DFT results

According to r2SCAN-D4/SMD//B3LYP-D4 with 12 explicit outer waters, the aqueous equilibrium [Fe(OH)2(H2O)4] ⇌ [Fe(OH)3(H2O)]⁻ + 2 H2O + H⁺ (remark: the same calculation in ωB97M-V/SMD missed its lab check; the method's mean absolute error on like measurements is 2.6 log units) has a −log K<sub>a</sub> at 25 °C of 11.0. According to ωB97M-V/C-PCM//B3LYP-D4 with no outer waters and a literature proton hydration energy, the aqueous equilibrium [In(C6H6O7)(H2O)4]⁺ ⇌ [In(C6H5O7)(H2O)3] + H2O + H⁺ (ligand, in any protonation state: citrate) (remark: the same calculation in ωB97M-V/SMD missed its lab check) has a −log K<sub>a</sub> at 25 °C of -4.3. At the r2SCAN-D4/SMD//B3LYP-D4 with no outer waters and a literature proton hydration energy level, the reaction [Al(OH)<sub>2</sub>(H<sub>2</sub>O)<sub>3</sub>]⁺(aq) ⇌ [Al(OH)<sub>3</sub>(H<sub>2</sub>O)<sub>2</sub>](aq) + H⁺(aq) (remark: the same calculation in ωB97M-V/SMD missed its lab check; the method's mean absolute error on like measurements is 4.0 log units) shows a −log K<sub>a</sub> at 25 °C of 2.2. At the r2SCAN-D4/SMD//B3LYP-D4 with 12 explicit outer waters level, the reaction [VO<sub>2</sub>(H<sub>3</sub>PO<sub>4</sub>)(H<sub>2</sub>O)<sub>3</sub>]⁺(aq) ⇌ [VO<sub>2</sub>(H<sub>2</sub>PO<sub>4</sub>)(H<sub>2</sub>O)<sub>3</sub>](aq) + H⁺(aq) (ligand, in any protonation state: phosphate) (remark: the same calculation in ωB97M-V/SMD missed its lab check; the method's mean absolute error on like measurements is 2.6 log units; a species often fell apart among outer waters) shows a −log K<sub>a</sub> at 25 °C of -3.8. According to LC-ωPBE-D3(BJ)/SMD//B3LYP-D4 with no outer waters and a literature proton hydration energy, [Y(HO<sub>2</sub>)<sub>2</sub>(H<sub>2</sub>O)<sub>5</sub>]⁺ = [Y(HO<sub>2</sub>)<sub>2</sub>(OH)(H<sub>2</sub>O)<sub>3</sub>] + H<sub>2</sub>O + H⁺ (aqueous) (ligand, in any protonation state: peroxide) (remark: the same calculation in ωB97M-V/SMD missed its lab check; the method's mean absolute error on like measurements is 4.1 log units) has a −log K<sub>a</sub> at 25 °C of 10.9. According to r2SCAN-D4/SMD//B3LYP-D4 with no outer waters and a literature proton hydration energy, the reaction [Zn(HSO<sub>4</sub>)(H<sub>2</sub>O)<sub>5</sub>]⁺(aq) ⇌ [Zn(SO<sub>4</sub>)(H<sub>2</sub>O)<sub>5</sub>](aq) + H⁺(aq) (ligand, in any protonation state: sulfate) (remark: the same calculation in ωB97M-V/SMD missed its lab check; the method's mean absolute error on like measurements is 4.0 log units) has a −log K<sub>a</sub> at 25 °C of -2.1. According to LC-ωPBE-D3(BJ)/SMD//B3LYP-D4 with no outer waters and a literature proton hydration energy, the aqueous hydrolysis step [Ge(C<sub>2</sub>H<sub>4</sub>NO<sub>2</sub>)(OH)<sub>4</sub>]⁻ + H<sub>2</sub>O → [Ge(C<sub>2</sub>H<sub>4</sub>NO<sub>2</sub>)(OH)<sub>5</sub>]²⁻ + H⁺ (ligand, in any protonation state: glycinate) (remark: the same calculation in ωB97M-V/SMD missed its lab check; the method's mean absolute error on like measurements is 4.1 log units) has a −log K<sub>a</sub> at 25 °C of 21.7. At the ωB97M-V/SMD//B3LYP-D4 with 12 explicit outer waters level, [Si(OH)<sub>3</sub>(H<sub>2</sub>O)<sub>2</sub>]⁺ = [Si(OH)<sub>4</sub>] + H<sub>2</sub>O + H⁺ (aqueous) (remark: this method missed its lab check; the method's mean absolute error on like measurements is 1.6 log units) shows a −log K<sub>a</sub> at 25 °C of -6.4 and a Δ<sub>r</sub>G⦵(25 °C) of -36.4 kJ/mol. According to ωB97M-V/SMD//B3LYP-D4 with no outer waters and a literature proton hydration energy, the aqueous equilibrium [MoO3(OH)]⁻ ⇌ [MoO4]²⁻ + H⁺ (remark: this method missed its lab check; the method's mean absolute error on like measurements is 4.1 log units) has a −log K<sub>a</sub> at 25 °C of 9.2 and a Δ<sub>r</sub>G⦵(25 °C) of 52.4 kJ/mol. According to ωB97M-V/SMD//B3LYP-D4 with 12 explicit outer waters, the deprotonation of [MoCl(H<sub>2</sub>O)<sub>5</sub>]²⁺ in water to give [MoCl(OH)(H<sub>2</sub>O)<sub>4</sub>]⁺ and H⁺ (remark: this method missed its lab check; the method's mean absolute error on like measurements is 1.6 log units) has a −log K<sub>a</sub> at 25 °C of 5.0 and a Δ<sub>r</sub>G⦵(25 °C) of 28.4 kJ/mol. At the PBE0-D3(BJ)/SMD//B3LYP-D4 with no outer waters and a literature proton hydration energy level, the dissociation H<sub>3</sub>NSO<sub>3</sub> ⇌ H<sub>2</sub>NSO<sub>3</sub>⁻ + H⁺ in water (ligand, in any protonation state: sulfamate) (remark: the same calculation in ωB97M-V/SMD missed its lab check; the method's mean absolute error on like measurements is 3.8 log units) shows a −log K<sub>a</sub> at 25 °C of 1.5. At the LC-ωPBE-D3(BJ)/SMD//B3LYP-D4 with no outer waters and a literature proton hydration energy level, the acid dissociation [CeF2(H2O)6]⁺ ⇌ [CeF2(OH)(H2O)2] + 3 H2O + H⁺ in water (remark: the same calculation in ωB97M-V/SMD missed its lab check; the method's mean absolute error on like measurements is 4.1 log units) shows a −log K<sub>a</sub> at 25 °C of 10.4. According to PBE0-D3(BJ)/SMD//B3LYP-D4 with no outer waters and a literature proton hydration energy, the dissociation of protonated C<sub>7</sub>H<sub>6</sub>N<sub>2</sub> in water (C<sub>7</sub>H<sub>7</sub>N<sub>2</sub>⁺ ⇌ C<sub>7</sub>H<sub>6</sub>N<sub>2</sub> + H⁺) (ligand, in any protonation state: benzimidazole) (remark: the same calculation in ωB97M-V/SMD missed its lab check; the method's mean absolute error on like measurements is 3.8 log units) has a −log K<sub>a</sub> at 25 °C of 5.4. At the ωB97M-V/C-PCM//B3LYP-D4 with no outer waters and a literature proton hydration energy level, the aqueous-phase deprotonation step [Ru(C<sub>2</sub>H<sub>5</sub>O<sub>7</sub>P<sub>2</sub>)(H<sub>2</sub>O)<sub>4</sub>] → [Ru(C<sub>2</sub>H<sub>5</sub>O<sub>7</sub>P<sub>2</sub>)(OH)(H<sub>2</sub>O)<sub>3</sub>]⁻ + H⁺ (ligand, in any protonation state: 1-hydroxyethane-1,1-diphosphonate) (remark: the same calculation in ωB97M-V/SMD missed its lab check) shows a −log K<sub>a</sub> at 25 °C of 0.3. According to ωB97M-V/SMD//B3LYP-D4 with no outer waters and a literature proton hydration energy, the aqueous equilibrium [Ir(OH)4(H2O)2] ⇌ [Ir(OH)5(H2O)]⁻ + H⁺ (remark: this method missed its lab check; the method's mean absolute error on like measurements is 4.1 log units) has a −log K<sub>a</sub> at 25 °C of 4.1 and a Δ<sub>r</sub>G⦵(25 °C) of 23.4 kJ/mol. At the r2SCAN-D4/SMD//B3LYP-D4 with no outer waters and a literature proton hydration energy level, the reaction [Zr(C<sub>3</sub>H<sub>2</sub>O<sub>4</sub>)(OH)<sub>2</sub>(H<sub>2</sub>O)<sub>3</sub>](aq) ⇌ [Zr(C<sub>3</sub>H<sub>2</sub>O<sub>4</sub>)(OH)<sub>3</sub>(H<sub>2</sub>O)]⁻(aq) + H<sub>2</sub>O + H⁺(aq) (ligand, in any protonation state: malonate) (remark: the same calculation in ωB97M-V/SMD missed its lab check; the method's mean absolute error on like measurements is 4.0 log units) shows a −log K<sub>a</sub> at 25 °C of 2.4. According to r2SCAN-D4/SMD//B3LYP-D4 with no outer waters and a literature proton hydration energy, the reaction [Y(OH)<sub>3</sub>(H<sub>2</sub>O)<sub>4</sub>](aq) ⇌ [Y(OH)<sub>4</sub>(H<sub>2</sub>O)<sub>2</sub>]⁻(aq) + H<sub>2</sub>O + H⁺(aq) (remark: the same calculation in ωB97M-V/SMD missed its lab check; the method's mean absolute error on like measurements is 4.0 log units) has a −log K<sub>a</sub> at 25 °C of 12.6. At the PBE0-D3(BJ)/SMD//B3LYP-D4 with no outer waters and a literature proton hydration energy level, the aqueous-phase deprotonation step [CoCl<sub>3</sub>(H<sub>2</sub>O)<sub>3</sub>] → [CoCl<sub>3</sub>(OH)(H<sub>2</sub>O)<sub>2</sub>]⁻ + H⁺ (remark: the same calculation in ωB97M-V/SMD missed its lab check; the method's mean absolute error on like measurements is 4.1 log units; a closed shell was kept, though an open one is lower) shows a −log K<sub>a</sub> at 25 °C of 8.5. At the ωB97M-V/SMD//B3LYP-D4 with 12 explicit outer waters plus a DLPNO-CCSD(T) correction found without them level, [YCl<sub>2</sub>(H<sub>2</sub>O)<sub>6</sub>]⁺ = [YCl<sub>2</sub>(OH)(H<sub>2</sub>O)<sub>4</sub>] + H<sub>2</sub>O + H⁺ (aqueous) (remark: the same calculation in ωB97M-V/SMD missed its lab check; the method's mean absolute error on like measurements is 1.9 log units; a species may have a lower form) shows a −log K<sub>a</sub> at 25 °C of 8.5. According to PBE0-D3(BJ)/SMD//B3LYP-D4 with 12 explicit outer waters, the aqueous equilibrium [AsO(OH)3] ⇌ [AsO2(OH)2]⁻ + H⁺ (remark: the same calculation in ωB97M-V/SMD missed its lab check; the method's mean absolute error on like measurements is 2.2 log units) has a −log K<sub>a</sub> at 25 °C of 2.8. According to r2SCAN-D4/SMD//B3LYP-D4 with no outer waters and a literature proton hydration energy, the dissociation C<sub>2</sub>H<sub>3</sub>N<sub>3</sub> ⇌ C<sub>2</sub>H<sub>2</sub>N<sub>3</sub>⁻ + H⁺ in water (ligand, in any protonation state: 1,2,3-triazole) (remark: the same calculation in ωB97M-V/SMD missed its lab check; the method's mean absolute error on like measurements is 3.4 log units) has a −log K<sub>a</sub> at 25 °C of 13.7. According to PBE0-D3(BJ)/SMD//B3LYP-D4 with no outer waters and a literature proton hydration energy, the deprotonation of [Zn(C<sub>2</sub>H<sub>3</sub>N<sub>3</sub>)(H<sub>2</sub>O)<sub>5</sub>]²⁺ in water to give [Zn(C<sub>2</sub>H<sub>2</sub>N<sub>3</sub>)(H<sub>2</sub>O)<sub>5</sub>]⁺ and H⁺ (ligand, in any protonation state: 1,2,4-triazole) (remark: the same calculation in ωB97M-V/SMD missed its lab check; the method's mean absolute error on like measurements is 4.1 log units) has a −log K<sub>a</sub> at 25 °C of 8.4. At the PBE0-D3(BJ)/SMD//B3LYP-D4 with 12 explicit outer waters level, the aqueous equilibrium C4H15N3²⁺ ⇌ C4H14N3⁺ + H⁺ (ligand, in any protonation state: diethylenetriamine) (remark: the method's mean absolute error on like measurements is 1.6 log units) shows a −log K<sub>a</sub> at 25 °C of 7.6. At the PBE0-D3(BJ)/SMD//B3LYP-D4 with no outer waters and a literature proton hydration energy level, the aqueous equilibrium [CeF5]²⁻ + H2O ⇌ [CeF5(OH)]³⁻ + H⁺ (remark: the same calculation in ωB97M-V/SMD missed its lab check; the method's mean absolute error on like measurements is 4.1 log units) shows a −log K<sub>a</sub> at 25 °C of 22.3. According to r2SCAN-D4/SMD//B3LYP-D4 with 12 explicit outer waters, the dissociation C<sub>3</sub>H<sub>7</sub>NO<sub>2</sub> ⇌ C<sub>3</sub>H<sub>6</sub>NO<sub>2</sub>⁻ + H⁺ in water (ligand, in any protonation state: L-alaninate) (remark: the method's mean absolute error on like measurements is 2.0 log units) has a −log K<sub>a</sub> at 25 °C of 8.4. At the DLPNO-CCSD(T)/CBS//B3LYP-D4 plus ωB97M-V/SMD solvation with no outer waters and a literature proton hydration energy level, the aqueous equilibrium [Sb(C2H4NO2)(OH)2(H2O)] ⇌ [Sb(C2H4NO2)(OH)3]⁻ + H⁺ (ligand, in any protonation state: glycinate) (remark: the same calculation in ωB97M-V/SMD missed its lab check; the method's mean absolute error on like measurements is 4.4 log units) shows a −log K<sub>a</sub> at 25 °C of 9.4. At the PBE0-D3(BJ)/SMD//B3LYP-D4 with no outer waters and a literature proton hydration energy level, the aqueous-phase deprotonation step [MoO<sub>2</sub>(C<sub>2</sub>O<sub>4</sub>)(H<sub>2</sub>O)<sub>2</sub>] → [MoO<sub>2</sub>(C<sub>2</sub>O<sub>4</sub>)(OH)(H<sub>2</sub>O)]⁻ + H⁺ (ligand, in any protonation state: oxalate) (remark: the same calculation in ωB97M-V/SMD missed its lab check; the method's mean absolute error on like measurements is 4.1 log units) shows a −log K<sub>a</sub> at 25 °C of -6.3. According to r2SCAN-D4/SMD//B3LYP-D4 with no outer waters and a literature proton hydration energy, the aqueous equilibrium C9H7NO ⇌ C9H6NO⁻ + H⁺ (ligand, in any protonation state: 8-hydroxyquinolinate) (remark: the same calculation in ωB97M-V/SMD missed its lab check; the method's mean absolute error on like measurements is 3.4 log units) has a −log K<sub>a</sub> at 25 °C of 14.5. According to PBE0-D3(BJ)/SMD//B3LYP-D4 with no outer waters and a literature proton hydration energy, the aqueous equilibrium [Ce(HSO4)(H2O)7]²⁺ ⇌ [Ce(SO4)(H2O)7]⁺ + H⁺ (ligand, in any protonation state: sulfate) (remark: the same calculation in ωB97M-V/SMD missed its lab check; the method's mean absolute error on like measurements is 4.1 log units) has a −log K<sub>a</sub> at 25 °C of -1.9. At the r2SCAN-D4/SMD//B3LYP-D4 with no outer waters and a literature proton hydration energy level, the deprotonation of [Ru(CH<sub>3</sub>N<sub>5</sub>)(OH)(H<sub>2</sub>O)<sub>4</sub>]²⁺ in water to give [Ru(CH<sub>3</sub>N<sub>5</sub>)(OH)<sub>2</sub>(H<sub>2</sub>O)<sub>3</sub>]⁺ and H⁺ (ligand, in any protonation state: 5-aminotetrazolate) (remark: the same calculation in ωB97M-V/SMD missed its lab check; the method's mean absolute error on like measurements is 4.0 log units) shows a −log K<sub>a</sub> at 25 °C of -1.8. At the ωB97M-V/SMD//B3LYP-D4 with 12 explicit outer waters plus a DLPNO-CCSD(T) correction found without them level, the aqueous equilibrium [TaCl2(OH)4]⁻ ⇌ [TaOCl2(OH)3]²⁻ + H⁺ (remark: the same calculation in ωB97M-V/SMD missed its lab check; the method's mean absolute error on like measurements is 1.9 log units) shows a −log K<sub>a</sub> at 25 °C of -0.2. According to PBE0-D3(BJ)/SMD//B3LYP-D4 with 12 explicit outer waters, the reaction [Cr(OH)<sub>2</sub>(H<sub>2</sub>O)<sub>4</sub>]⁺(aq) ⇌ [Cr(OH)<sub>3</sub>(H<sub>2</sub>O)<sub>3</sub>](aq) + H⁺(aq) (remark: the same calculation in ωB97M-V/SMD missed its lab check; the method's mean absolute error on like measurements is 2.2 log units) has a −log K<sub>a</sub> at 25 °C of 4.7.